Computed values

crystal & case & theory & remark & initial-state part of the Cl 2p3/2 shift (relative to Cl bonded to Ti in gaseous TiCl4) [eV] \\
\hline
hydroxylated hexagonal La2O3(0001), with 10.0 OH per nm² & Cl atom (in Cl3Ti; bonded to Ti) of the adsorbed product of the step O-H* + TiCl4 → O-TiCl3* + HCl, coverage 0.83 per nm² & r2SCAN ΔSCF on r2SCAN+rVV10 geometries & not checked against measurements; one of several forms of this termination; the surface is metastable, as it has a lower form; the product may have lower forms & -3.47 \\